Crystal; Space group; Case; Theory; Remark; Result
HgSe₂Zn; P4̄m2, No. 115; neutral oxygen interstitial, pure-element reservoirs, 32-atom supercell; r2SCAN; -; ΔE_f 0.1 eV
BiPd₁₂Y₃; P4/mmm, No. 123; neutral yttrium self-interstitial, pure-element reservoirs, 32-atom supercell; PET-OMat-S (machine-learned potential); -; ΔE_f 4.1 eV
titanium monosulfide; P6̄m2, No. 187; tungsten-for-titanium substitution, 1 out of 18; optB88-vdW; doubtful: it includes the strain energy of another functional's geometry; substitution energy E_sub 2.9 eV
Y8GeAs3Te3; R-3m; neutral C interstitial, 30-atom cell; r2SCAN; -; greatest distance moved by any host atom 0.418 Å
chalcopyrite CuGaS2; I-42d; Au substituting for Ga, 12.5% Au; LDA; -; largest single-site spin moment (m_max) 0.000 μ_B
AgMg₃Sr₄; -; (110)-oriented film, thickness ≈ 11 Å, indices referred to the ordered cell, Ca substituted for the outermost Sr; HSE06; -; calculated bandgap 0.0 eV
Cu₂Ge (100) surface; P4/nmm, No. 129; 9.2 Å slab; rMS-RPBEl; -; work function Φ 4.5 eV
Mn₂TiV₆ (100) surface; C2/m, No. 12; 4.4 Å slab; PBEsol; doubtful; work function Φ 4.0 eV
MgCu6O8; Fm-3m; neutral O interstitial, 30-atom cell, from the pure elements; r2SCAN+D3(BJ); -; ΔE_f 0.8 eV
alpha-tantalum hemicarbide; P3̄m1, No. 164; germanium-for-carbon substitution, 1 out of 9; SG4; -; density of states N(E) averaged over approximately E_F ± 0.4 eV 0.355 states/eV per atom
AlGa₂Hf₃NiRh₂; Cm, No. 8; neutral hafnium-site vacancy (site 2 of 2), periodic cell with 27 atoms; PBEsol; -; density of states N(E) averaged over approximately E_F ± 0.4 eV 0.580 states/eV per atom
Hg₃SSe₇Zn₅; Pm, No. 6; -; HSEsol; -; "calculated widest DOS gap near the Fermi level E_F 1.075 eV; calculated energy gap between occupied and unoccupied states 1.075 eV"
Al₅As₃Sb₂ (112̄0) surface; R3m, No. 160; 8.3 Å slab; HSE06; -; electron affinity (EA) 4.0 eV
K2TeS3; P21/c; Nb substituting for Te, 1 in 4; PET-OMat-S+D3(BJ) (machine-learned potential); -; substitution energy E_sub -2.2 eV
FeOPdTe (100) surface; P4/nmm, No. 129; 7.7 Å slab; PBEsol; -; "average nearest-neighbor distance 2.198 Å; geometric slab thickness excluding atomic radii 6.994 Å; shortest interatomic distance 1.925 Å"
In₃N₆Sc₂Y; P4/mmm, No. 123; neutral indium-site vacancy (site 2 of 2), periodic cell with 48 atoms; r2SCAN+D3(BJ); doubtful: the moment doesn't fit the electron count, so bands are partly filled on this k-mesh; "total spin magnetic moment of the cell 2.561 μ_B; largest single-site spin moment (m_max) 0.280 μ_B"